Calculated properties

At the r2SCAN+rVV10 level, the reaction F* + aniline → NHPh* + HF on a-Si$_{3}$N$_{4}$ with 4.3 F/nm² and 4.3 NH/nm² (1.16 nm² cell) (remark: this method missed its lab check on barriers; its edge-sharing tetrahedra may be unusually reactive; one patch of a glass that a learned potential made; the slab has a lower form) shows a ΔE‡ (from the adsorbed state) of 1.60 eV and an apparent barrier (transition state vs. separated reactants) of 0.68 eV. At the rev-vdW-DF2//r2SCAN+rVV10 level, the etch step (*Si)2GeCl2 + Cl2(g) → (*Si)GeCl3 + *SiCl (Cl2 breaking the Ge-Si back bond; once the site has reacted with 1 Cl2; Ge in place of the reacting Si atom) on Cl-terminated Si(100)-(2×1), one Cl per dimer atom (1.18 nm² cell) (remark: r2SCAN+rVV10 missed its lab check on barriers; a lower path may exist; includes the strain of a crowded layer) shows a ΔE‡ relative to the adsorbed state of 0.49 eV, an energy of the transition state relative to the isolated reactants of 0.32 eV, a transition-state energy relative to the final state, E$_{TS}$ − E$_{FS}$ of 2.44 eV and a highest overall barrier between any state and a later state on the energy profile of 0.49 eV. At the rev-vdW-DF2//r2SCAN+rVV10 level, the reaction HfCl4 → HfCl3* + Cl* on dried a-SiO$_{2}$ with strained, exposed Si sites and 1.4 free OH/nm² (1.45 nm² cell) (remark: r2SCAN+rVV10 missed its lab check on barriers; one patch of a glass that a learned potential made; other bonds change too; the slab has a lower form) shows a ΔE‡ (from the adsorbed state) of 1.01 eV, an apparent barrier (transition state vs. separated reactants) of 0.01 eV and a largest step barrier relative to a minimum on the path of 1.37 eV. At the ωB97M-V//r2SCAN+rVV10 level, the reaction SiCl2(g) + H* → SiHCl2* (insertion in a surface bond) at a surface Si atom on H-covered Si(001)-2×1, with one Ge atom just under the site (2.36 nm² cell) (remark: not checked against measurements) shows a transition-state energy relative to the adsorbed state of 0.83 eV, an apparent activation energy (TS relative to the separated reactants) of 0.28 eV, a reverse barrier height E$_{b}$,rev of 2.06 eV and an energetic span δE, max(E$_{j}$ − E$_{i}$) with state j after state i of 0.83 eV. At the HSE06-D3(BJ)//r2SCAN+rVV10 level, the reaction C5H7O2* + H2 → Hacac + H* at a full inhibitor layer of acetylacetone (enol) (bound by Hacac + OH* → C5H7O2* + H2O; 3.6 per nm²) on amorphous Al$_{2}$O$_{3}$ film surface with an areal OH density of 7.2/nm² (1.11 nm² cell) (remark: r2SCAN+rVV10 missed its lab check on layers' densities and losses; one patch of a glass that a learned potential made; the slab has a lower form) shows a ΔE‡ (from the adsorbed state) of 1.73 eV, an apparent barrier (transition state vs. separated reactants) of 1.57 eV, a reaction energy from the separated reactants to the adsorbed products of 1.56 eV, a net reaction energy with reactants and products at infinite separation of 1.83 eV and a by-product desorption energy of 0.27 eV. At the rev-vdW-DF2//r2SCAN+rVV10 level, the ligand transfer Cl* + Hhfac → hfac* + HCl, which hands hfac to a top Hf atom (originally bonded to 4 O and 3 Cl) on chlorinated m-HfO$_{2}$(-111), Cl areal density 9.2 × 10¹⁴ cm⁻² (1.31 nm² cell) (remark: r2SCAN+rVV10 missed its lab check on barriers; a lower path may exist; includes the strain of a crowded layer; the saddle may be that of another motion) shows a ΔE‡ relative to the adsorbed state of 1.31 eV, an energy of the transition state relative to the isolated reactants of 0.86 eV and an overall activation barrier including product desorption (maximum energy increase from any state to a subsequent one) of 1.31 eV.